Simulation summary

Al2 Co15 Y2 [R3̄m] by r2SCAN -> energy of formation -0.13 eV per atom
Bi12 O20 Ru1 [I23] by r2SCAN -> energy of formation -1.23 eV per atom
Np1 O12 Sm6 [R3̄] by r2SCAN -> energy of formation -3.70 eV per atom
Cu2 S3 Se1 Si1 Zn1 [P1] by r2SCAN+rVV10 -> energy of formation -0.63 eV per atom
Cu2 Fe1 Na3 O6 [C2/m] by r2SCAN+U -> energy of formation -1.33 eV per atom
O1 Pb1 Ti3 [Cmcm] by r2SCAN -> energy of formation -1.16 eV per atom
rubidium bisulfide [P2₁/m] by r2SCAN -> energy of formation -0.91 eV per atom [measured: RbSH (R-3m): formation enthalpy = -268.2 kJ/mol, or -0.9266 eV/atom (298 K)]
Zn2SiTe4 [I-42m] by HSE06 -> energy of formation -0.39 eV per atom
Ga3 Sr2 [Cmcm] by r2SCAN -> energy of formation -0.56 eV per atom
PTeS3 [P21/m] by r2SCAN+rVV10 -> energy of formation 0.07 eV per atom
Au1 Cu1 Hg1 S4 Si1 [I4̄] by r2SCAN -> energy of formation -0.36 eV per atom
CaUPt2Ge2 [Imm2] by r2SCAN -> energy of formation -0.94 eV per atom
Ga1 Na3 S3 [P2₁/c] by r2SCAN -> energy of formation -1.23 eV per atom
Mg2MnTiO5 [Ima2] by r2SCAN+U -> energy of formation -2.82 eV per atom
trizinc tellurate [C2/c] by r2SCAN -> energy of formation -1.47 eV per atom
C1 Dy2 O5 [Cmcm] by r2SCAN -> energy of formation -3.09 eV per atom
Ba1 Cr2 O14 P4 [P1̄] by r2SCAN+U -> energy of formation -2.66 eV per atom
Ti2PtGa [I4/mmm] by r2SCAN -> energy of formation -0.77 eV per atom
Mn1 O8 Pd2 Zn2 [C2/m] by r2SCAN -> energy of formation -1.18 eV per atom
Ba3SnN [P4/mmm] by HSE06 -> energy of formation -0.53 eV per atom
La1 Rb1 Se4 [P4/nbm] by HSE06 -> energy of formation -1.37 eV per atom
MoO2Br2 [Cc] by r2SCAN+D4 -> energy of formation -1.43 eV per atom [measured: MoO2Br2 (phase not stated): formation enthalpy = -150.4 kcal/mol (298 K)]
ordered Ge₀.₅Si₀.₅O₂ [I4̄] by r2SCAN -> energy of formation -2.37 eV per atom
Cs12 I5 S3 [P1̄] by r2SCAN+rVV10 -> energy of formation -1.38 eV per atom
Ba5 O6 Y1 [C2/m] by r2SCAN -> energy of formation -2.85 eV per atom
BiInO4 [Cmmm] by r2SCAN+rVV10 -> energy of formation -1.37 eV per atom
Au3 Rb2 [Immm] by r2SCAN+rVV10 -> energy of formation -0.30 eV per atom
barium monogermanide [Cmcm] by r2SCAN -> energy of formation -0.72 eV per atom
In1 S6 Sc3 [R3] by r2SCAN+rVV10 -> energy of formation -1.81 eV per atom
TiVN2 [R-3m] by PBEsol -> energy of formation -1.55 eV per atom
Mg3Ga2S6 [R3] by HSE06 -> energy of formation -1.20 eV per atom
Ca3 Nb2 O8 [I4₁/a] by r2SCAN -> energy of formation -3.20 eV per atom